- Mo(110)-(2×1) with 0.5 ML of O in threefold hollow sites, surface Mo atom (bonded to O and 10 Mo, and to F of the adsorbate; 1.1 Å below the adsorbate-free surface's top heavy atom) beside intact adsorbed SiF4, coverage 0.89 per nm²: PBEsol ΔSCF on r2SCAN+rVV10 geometries (remark: its lab check passed, but had no case like this; partly dissociated, with a bond stretched by over 18%; at best metastable, as a reacted form is lower) Fermi-referenced Mo 3d5/2 XPS binding energy calibrated to a single measured peak 228.16 eV, Mo 3d5/2 core-level shift with respect to the substrate line 0.27 eV